Calculated properties

triclinic Cs3NiO6 [P-1] by r²SCAN+U -> volume per atom 23.0 Å^3/atom